Relaxed structures from a DFT study of As on O's site at the perfect basal screw dislocation in ZnO (P63mc)

They can include metastable forms and reference structures, such as a clean host or a free molecule. Learned potentials proposed many of the starting structures, and made any amorphous part.

Carriers that the clean core traps (288 O and 288 Zn atoms, charge -2), relaxed in r2SCAN:
576
Lattice="16.8602 -15.5683 1.6174 16.7856 15.5684 -1.618 0 0 12.941" pbc="T T T"
O 23.575 7.455 -0.679
Zn 10.485 8.086 -0.653
O 12.351 7.47 -0.467
Zn 21.719 8.098 -0.483
O 21.719 10.077 -0.47
Zn 12.353 10.686 -0.481
O 21.714 4.888 -0.383
Zn 12.359 5.495 -0.396
O 17.967 7.484 -0.387
Zn 16.098 8.101 -0.381
O 16.101 10.077 -0.387
Zn 17.969 10.7 -0.382
O 16.104 4.883 -0.303
Zn 17.97 5.51 -0.299
O 17.964 12.675 -0.303
Zn 16.094 13.294 -0.297
O 12.338 2.276 -0.184
Zn 21.701 2.916 -0.207
O 17.958 2.29 -0.131
Zn 16.093 2.911 -0.125
O 16.139 -0.303 0.132
Zn 18.006 0.323 0.126
O 21.761 -0.299 0.188
Zn 12.383 0.315 0.195
O 3.931 2.286 0.209
Zn 30.109 2.907 0.184
O 18.002 -2.893 0.306
Zn 16.131 -2.275 0.299
Zn 23.605 0.352 0.332
O 12.388 -2.909 0.384
Zn 21.75 -2.273 0.399
O 10.539 -0.306 0.412
O 26.311 2.243 0.365
Zn 7.713 2.862 0.461
O 23.612 -2.881 0.612
Zn 10.53 -2.27 0.582
O 7.713 4.84 0.589
Zn 26.371 5.473 0.612
O 10.528 -5.504 0.677
Zn 23.619 -4.86 0.655
O 27.351 -5.504 0.942
Zn 24.515 8.088 0.94
Zn 6.796 -4.86 0.965
O 6.789 -2.881 1.009
Zn 27.353 -2.27 1.037
O 24.536 4.841 1.031
Zn 9.548 5.473 1.006
O 9.545 7.452 0.966
O 20.772 7.486 1.134
O 13.296 10.068 1.135
Zn 20.777 10.698 1.148
O 29.211 -2.909 1.235
Zn 4.927 -2.273 1.223
O 27.363 -0.306 1.206
Zn 24.537 2.863 1.159
O 13.302 4.875 1.221
Zn 20.775 5.511 1.234
O 15.161 7.478 1.236
Zn 13.291 8.093 1.15
Zn 18.906 8.105 1.232
O 18.908 10.081 1.235
Zn 15.16 10.695 1.232
Zn 6.781 0.351 1.288
O 9.487 2.243 1.254
O 18.908 4.89 1.318
Zn 15.166 5.503 1.315
O 15.157 12.669 1.319
Zn 18.903 13.296 1.317
O 4.937 -0.299 1.432
Zn 29.207 0.315 1.423
O 20.754 2.286 1.413
Zn 13.286 2.907 1.436
O 32.961 -0.302 1.487
Zn 1.182 0.323 1.494
O 15.152 2.286 1.492
Zn 18.896 2.917 1.486
O 15.189 -13.282 1.746
O 18.949 -0.299 1.747
Zn 15.195 0.318 1.747
Zn 18.933 -12.651 1.752
O 13.334 -0.309 1.817
Zn 20.814 0.336 1.798
O 29.162 2.276 1.803
Zn 4.877 2.916 1.829
O 18.945 -10.678 1.918
Zn 15.203 -10.065 1.922
O 15.195 -2.899 1.919
Zn 18.941 -2.272 1.922
O 13.339 -10.693 2.015
Zn 20.812 -10.057 2.003
O 15.198 -8.09 2.001
Zn 18.944 -7.463 2.006
O 18.946 -5.487 2.002
Zn 15.198 -4.874 2.005
O 20.807 -2.893 2.019
Zn 13.325 -2.279 1.999
O 24.614 -0.279 1.992
Zn 9.549 0.331 2.02
Zn 27.306 2.893 1.981
O 20.81 -8.082 2.104
Zn 13.329 -7.475 2.086
O 13.333 -5.5 2.1
Zn 20.815 -4.871 2.089
O 6.707 2.25 2.052
O 9.574 -2.894 2.203
Zn 24.566 -2.251 2.224
O 27.328 4.854 2.229
Zn 6.761 5.475 2.21
O 9.582 -8.116 2.271
Zn 24.552 -7.48 2.297
O 24.556 -5.5 2.273
Zn 9.587 -4.871 2.292
O 7.733 -5.5 2.582
Zn 26.41 -4.87 2.562
Zn 7.743 -2.251 2.633
O 10.505 4.854 2.624
Zn 23.584 5.475 2.644
O 23.575 7.455 2.557
Zn 10.485 8.086 2.582
O 26.397 -2.894 2.651
O 3.984 -2.894 2.838
Zn 26.373 0.331 2.833
O 23.531 2.251 2.804
Zn 12.359 5.495 2.839
O 12.351 7.47 2.768
O 17.967 7.484 2.848
Zn 21.719 8.098 2.752
O 16.101 10.077 2.848
O 21.719 10.077 2.765
Zn 12.353 10.686 2.755
Zn 30.148 -2.279 2.855
O 7.791 -0.279 2.864
Zn 10.482 2.892 2.873
O 16.104 4.883 2.933
O 21.714 4.888 2.852
Zn 17.97 5.51 2.936
Zn 16.098 8.101 2.854
Zn 17.969 10.7 2.854
O 17.964 12.675 2.932
Zn 16.094 13.294 2.938
O 30.157 -0.309 3.037
Zn 21.701 2.916 3.028
O 2.126 -0.3 3.109
Zn 3.99 0.336 3.058
Zn 32.018 0.318 3.107
O 12.338 2.276 3.052
O 17.958 2.29 3.104
Zn 16.093 2.911 3.11
O 17.995 -13.279 3.369
Zn 16.13 -12.657 3.363
O 16.139 -0.303 3.367
O 21.76 -0.299 3.423
Zn 12.383 0.315 3.431
Zn 18.006 0.323 3.362
O 3.931 2.286 3.444
Zn 30.109 2.907 3.419
O 16.141 -10.685 3.539
Zn 18.007 -10.058 3.536
O 18.002 -2.893 3.541
Zn 16.131 -2.275 3.535
O 21.752 -10.68 3.62
Zn 12.396 -10.072 3.632
O 18.005 -8.084 3.625
Zn 16.135 -7.467 3.618
O 16.138 -5.491 3.623
Zn 18.007 -4.868 3.619
O 12.388 -2.909 3.619
Zn 21.75 -2.273 3.634
O 10.539 -0.306 3.647
Zn 23.605 0.351 3.568
O 26.311 2.243 3.6
O 12.388 -8.098 3.704
Zn 21.757 -7.47 3.72
O 21.757 -5.491 3.707
Zn 12.39 -4.883 3.716
Zn 7.713 2.862 3.696
O 23.612 -2.881 3.848
Zn 10.53 -2.27 3.817
O 7.713 4.84 3.824
Zn 26.371 5.472 3.847
O 23.613 -8.113 3.916
Zn 10.522 -7.482 3.89
O 10.528 -5.504 3.912
Zn 23.619 -4.86 3.89
O 27.351 -5.504 4.177
Zn 6.796 -4.86 4.2
O 6.789 -2.881 4.244
Zn 9.548 5.473 4.242
O 9.545 7.452 4.201
Zn 24.515 8.088 4.175
Zn 27.353 -2.27 4.272
O 24.536 4.841 4.266
O 27.363 -0.306 4.441
Zn 24.537 2.863 4.395
O 20.772 7.486 4.369
Zn 13.291 8.093 4.386
O 13.296 10.068 4.371
Zn 20.777 10.698 4.383
O 29.211 -2.909 4.471
Zn 4.927 -2.273 4.458
Zn 6.781 0.351 4.523
O 9.487 2.243 4.49
O 13.302 4.875 4.456
Zn 20.775 5.511 4.469
O 15.161 7.478 4.471
Zn 18.906 8.105 4.467
O 18.908 10.081 4.47
Zn 15.16 10.695 4.467
O 20.754 2.286 4.648
O 18.908 4.89 4.554
Zn 15.166 5.503 4.55
O 15.157 12.669 4.554
Zn 18.903 13.296 4.552
O 4.937 -0.299 4.668
O 32.961 -0.302 4.723
Zn 1.182 0.323 4.729
Zn 29.207 0.315 4.658
O 15.152 2.286 4.727
Zn 13.286 2.907 4.671
Zn 18.896 2.917 4.721
O 15.189 -13.282 4.981
Zn 18.933 -12.651 4.988
O 18.949 -0.299 4.982
Zn 15.195 0.318 4.982
Zn 20.814 0.336 5.033
O 29.162 2.276 5.038
O 13.334 -0.309 5.052
Zn 4.877 2.916 5.064
O 18.945 -10.678 5.153
Zn 15.203 -10.065 5.157
Zn 20.812 -10.057 5.238
O 15.198 -8.09 5.236
Zn 18.944 -7.463 5.241
O 18.946 -5.487 5.237
Zn 15.198 -4.874 5.24
O 15.195 -2.899 5.154
Zn 13.325 -2.279 5.234
Zn 18.941 -2.272 5.157
O 24.614 -0.279 5.227
Zn 27.306 2.893 5.216
O 13.339 -10.693 5.25
O 20.81 -8.082 5.339
Zn 13.329 -7.475 5.321
O 13.333 -5.5 5.336
Zn 20.815 -4.871 5.324
O 20.807 -2.893 5.255
Zn 9.549 0.331 5.255
O 6.707 2.25 5.287
O 9.574 -2.894 5.439
Zn 6.761 5.475 5.446
O 9.582 -8.116 5.506
Zn 24.552 -7.48 5.532
O 24.556 -5.5 5.509
Zn 9.587 -4.871 5.527
Zn 24.566 -2.251 5.459
O 27.328 4.854 5.464
O 7.733 -5.5 5.817
Zn 26.41 -4.871 5.797
O 23.575 7.455 5.792
Zn 10.485 8.086 5.817
O 26.397 -2.894 5.886
Zn 7.743 -2.251 5.868
O 10.505 4.854 5.859
Zn 23.584 5.475 5.88
O 23.531 2.25 6.039
O 12.351 7.47 6.003
Zn 21.719 8.098 5.987
O 21.719 10.077 6
Zn 12.353 10.686 5.99
O 3.984 -2.894 6.073
Zn 30.148 -2.279 6.091
O 7.791 -0.279 6.099
Zn 26.373 0.332 6.068
Zn 10.482 2.892 6.108
O 21.714 4.888 6.087
Zn 12.359 5.495 6.074
O 17.967 7.484 6.084
Zn 16.098 8.101 6.089
O 16.101 10.077 6.083
Zn 17.969 10.7 6.089
O 16.104 4.883 6.168
Zn 17.97 5.51 6.171
O 17.964 12.675 6.168
Zn 16.094 13.294 6.174
O 2.126 -0.3 6.344
O 30.157 -0.309 6.272
Zn 3.99 0.336 6.293
Zn 32.017 0.318 6.342
O 12.338 2.276 6.287
O 17.958 2.29 6.339
Zn 16.093 2.911 6.345
Zn 21.701 2.916 6.263
O 17.995 -13.279 6.605
Zn 16.13 -12.657 6.599
O 16.139 -0.303 6.602
Zn 18.005 0.323 6.597
O 21.76 -0.299 6.659
Zn 12.384 0.315 6.666
O 3.931 2.286 6.679
Zn 30.109 2.907 6.654
O 16.141 -10.685 6.775
Zn 18.007 -10.058 6.771
O 18.002 -2.893 6.777
Zn 16.131 -2.275 6.77
Zn 23.605 0.351 6.803
O 26.311 2.243 6.835
O 21.752 -10.68 6.855
Zn 12.396 -10.072 6.868
O 12.388 -8.098 6.939
O 18.005 -8.084 6.86
Zn 16.135 -7.467 6.853
O 16.138 -5.491 6.859
O 21.757 -5.491 6.943
Zn 18.007 -4.868 6.854
O 12.388 -2.909 6.854
Zn 21.75 -2.273 6.87
O 10.539 -0.306 6.883
Zn 7.713 2.862 6.931
Zn 21.757 -7.47 6.955
Zn 12.39 -4.883 6.951
Zn 10.522 -7.482 7.125
O 10.528 -5.504 7.147
Zn 23.619 -4.86 7.126
O 23.612 -2.881 7.083
Zn 10.53 -2.27 7.052
O 7.713 4.84 7.059
Zn 26.371 5.473 7.082
O 23.613 -8.113 7.151
O 27.351 -5.504 7.412
Zn 6.796 -4.86 7.435
O 9.545 7.452 7.436
Zn 24.515 8.088 7.411
O 6.789 -2.881 7.479
Zn 27.353 -2.27 7.507
O 24.536 4.841 7.501
Zn 9.548 5.473 7.477
Zn 24.537 2.863 7.63
O 20.772 7.486 7.604
Zn 13.291 8.093 7.621
O 13.296 10.068 7.606
Zn 20.777 10.698 7.619
O 29.211 -2.909 7.706
Zn 4.927 -2.273 7.694
O 27.363 -0.306 7.676
O 9.487 2.243 7.725
O 13.302 4.875 7.692
Zn 20.775 5.511 7.705
O 15.161 7.478 7.706
Zn 18.906 8.105 7.702
O 18.908 10.081 7.706
Zn 15.16 10.695 7.702
Zn 6.781 0.351 7.759
O 18.908 4.89 7.789
Zn 15.166 5.503 7.786
O 15.157 12.669 7.79
Zn 18.903 13.296 7.787
O 4.937 -0.299 7.903
Zn 29.207 0.316 7.894
O 20.754 2.286 7.884
Zn 13.286 2.907 7.906
O 32.961 -0.302 7.958
Zn 1.182 0.323 7.964
O 15.152 2.286 7.962
Zn 18.896 2.917 7.956
O 15.189 -13.282 8.216
Zn 18.933 -12.651 8.223
O 18.949 -0.299 8.217
Zn 15.195 0.318 8.218
O 13.334 -0.309 8.287
Zn 20.814 0.336 8.268
O 29.162 2.276 8.273
Zn 4.877 2.916 8.299
O 18.945 -10.678 8.389
Zn 15.203 -10.065 8.392
O 15.195 -2.899 8.389
Zn 18.941 -2.272 8.392
O 13.339 -10.693 8.485
Zn 20.812 -10.057 8.473
O 15.198 -8.09 8.471
Zn 18.943 -7.463 8.477
O 18.946 -5.487 8.473
Zn 15.198 -4.874 8.475
O 20.807 -2.893 8.49
Zn 13.325 -2.279 8.469
O 24.615 -0.279 8.462
Zn 9.549 0.331 8.491
O 6.707 2.25 8.523
Zn 27.306 2.893 8.452
O 20.81 -8.082 8.574
Zn 13.329 -7.475 8.556
O 13.333 -5.5 8.571
Zn 20.815 -4.871 8.559
O 9.582 -8.116 8.742
O 24.556 -5.5 8.744
O 9.574 -2.894 8.674
Zn 24.566 -2.251 8.694
O 27.328 4.855 8.7
Zn 6.761 5.475 8.681
Zn 24.552 -7.48 8.767
Zn 9.587 -4.871 8.762
Zn 26.41 -4.871 9.033
O 23.575 7.455 9.027
O 7.733 -5.5 9.052
O 26.397 -2.894 9.121
Zn 7.743 -2.251 9.104
O 10.505 4.854 9.095
Zn 23.584 5.475 9.115
Zn 10.485 8.086 9.053
O 12.351 7.47 9.239
Zn 21.719 8.098 9.223
O 21.719 10.077 9.235
Zn 12.353 10.686 9.225
O 3.984 -2.894 9.308
Zn 30.148 -2.279 9.326
O 7.791 -0.279 9.334
Zn 26.373 0.332 9.303
O 23.531 2.25 9.274
Zn 10.482 2.892 9.344
O 21.714 4.888 9.322
Zn 12.359 5.495 9.309
O 17.967 7.484 9.319
Zn 16.098 8.101 9.324
O 16.101 10.077 9.318
Zn 17.969 10.7 9.324
O 16.104 4.883 9.403
Zn 17.97 5.51 9.406
O 17.964 12.675 9.403
Zn 16.094 13.294 9.409
O 30.157 -0.309 9.507
Zn 3.99 0.336 9.528
O 12.338 2.276 9.522
Zn 21.701 2.916 9.499
O 2.126 -0.3 9.579
Zn 32.018 0.318 9.578
O 17.958 2.29 9.575
Zn 16.093 2.911 9.58
O 17.995 -13.279 9.84
Zn 16.13 -12.657 9.834
O 16.139 -0.303 9.837
Zn 18.006 0.323 9.832
O 21.76 -0.299 9.894
Zn 12.384 0.315 9.901
O 3.931 2.286 9.914
Zn 30.109 2.907 9.889
O 16.141 -10.685 10.01
Zn 18.007 -10.058 10.006
O 18.002 -2.893 10.012
Zn 16.131 -2.275 10.005
Zn 23.605 0.351 10.038
O 21.752 -10.68 10.091
Zn 12.397 -10.072 10.103
O 18.005 -8.083 10.095
Zn 16.135 -7.467 10.088
O 16.138 -5.491 10.094
Zn 18.007 -4.868 10.089
O 12.388 -2.909 10.089
Zn 21.75 -2.273 10.105
O 10.539 -0.306 10.118
O 26.311 2.243 10.071
O 12.388 -8.097 10.174
Zn 21.757 -7.47 10.191
O 21.757 -5.491 10.178
Zn 12.39 -4.883 10.187
Zn 7.713 2.862 10.167
O 23.612 -2.881 10.318
Zn 10.53 -2.27 10.287
O 7.713 4.84 10.294
Zn 26.371 5.473 10.317
O 23.613 -8.113 10.386
Zn 10.522 -7.482 10.361
O 10.528 -5.504 10.382
Zn 23.619 -4.86 10.361
O 27.351 -5.504 10.647
Zn 24.515 8.088 10.646
Zn 6.796 -4.86 10.67
O 6.789 -2.881 10.715
Zn 27.353 -2.27 10.742
O 24.536 4.841 10.736
Zn 9.548 5.473 10.712
O 9.545 7.452 10.672
O 20.772 7.486 10.839
O 13.296 10.068 10.841
O 29.211 -2.909 10.941
Zn 4.927 -2.273 10.929
O 27.363 -0.306 10.911
Zn 24.537 2.863 10.865
O 13.302 4.875 10.927
Zn 20.775 5.511 10.94
O 15.161 7.478 10.942
Zn 13.291 8.093 10.856
Zn 18.906 8.105 10.937
O 18.908 10.081 10.941
Zn 15.16 10.695 10.937
Zn 20.777 10.698 10.854
Zn 6.781 0.351 10.994
O 9.487 2.243 10.96
O 18.908 4.89 11.024
Zn 15.166 5.503 11.021
O 15.157 12.669 11.025
Zn 18.903 13.296 11.022
O 4.937 -0.299 11.138
Zn 29.207 0.315 11.129
O 20.754 2.286 11.119
Zn 13.286 2.907 11.141
O 32.961 -0.302 11.193
Zn 1.182 0.323 11.2
O 15.152 2.286 11.198
Zn 18.896 2.917 11.191
O 15.189 -13.282 11.452
Zn 18.933 -12.651 11.458
O 13.334 -0.309 11.522
O 18.949 -0.299 11.452
Zn 15.195 0.318 11.453
Zn 20.814 0.336 11.504
O 29.162 2.275 11.509
Zn 4.877 2.916 11.534
O 18.945 -10.678 11.624
Zn 15.203 -10.065 11.627
O 15.195 -2.899 11.625
Zn 18.941 -2.272 11.628
O 13.339 -10.693 11.721
Zn 20.812 -10.057 11.709
O 15.198 -8.09 11.707
Zn 18.944 -7.463 11.712
O 18.946 -5.487 11.708
Zn 15.198 -4.874 11.71
O 20.807 -2.893 11.725
Zn 13.325 -2.279 11.704
O 24.615 -0.279 11.697
Zn 9.549 0.331 11.726
Zn 27.306 2.893 11.687
O 20.81 -8.082 11.809
Zn 13.329 -7.475 11.792
O 13.333 -5.5 11.806
Zn 20.815 -4.871 11.795
O 6.707 2.25 11.758
O 9.574 -2.894 11.909
Zn 24.566 -2.251 11.929
O 27.328 4.855 11.935
Zn 6.761 5.475 11.916
O 9.582 -8.116 11.977
Zn 24.552 -7.48 12.003
O 24.556 -5.5 11.979
Zn 9.587 -4.871 11.998
O 7.733 -5.5 12.287
Zn 26.41 -4.871 12.268
Zn 7.743 -2.251 12.339
O 10.505 4.854 12.33
Zn 23.584 5.475 12.35
O 26.397 -2.894 12.356
O 3.984 -2.894 12.544
Zn 26.373 0.331 12.539
O 23.531 2.251 12.509
Zn 30.148 -2.279 12.561
O 7.791 -0.279 12.57
Zn 10.482 2.892 12.579
O 30.157 -0.309 12.742
O 2.126 -0.3 12.814
Zn 3.99 0.336 12.763
Zn 32.017 0.318 12.813
O 17.995 -13.279 13.075
Zn 16.13 -12.657 13.069
O 16.141 -10.685 13.245
Zn 18.007 -10.058 13.242
O 21.752 -10.68 13.326
Zn 12.396 -10.072 13.338
O 18.005 -8.083 13.33
Zn 16.135 -7.467 13.324
O 16.138 -5.491 13.329
Zn 18.007 -4.868 13.325
O 12.388 -8.097 13.409
Zn 21.757 -7.47 13.426
O 21.757 -5.491 13.413
Zn 12.39 -4.883 13.422
O 23.613 -8.113 13.622
Zn 10.522 -7.482 13.596
